{"formula": "V2Nb2TaN5", "sg": "R3m", "case": "at 4 GPa", "xc": "PBE", "volume [Å³/atom]": 9.9}
{"formula": "GaInSb2", "sg": "P3m1", "xc": "PET-OMat-S (machine-learned potential)", "volume [Å³/atom]": 33.4}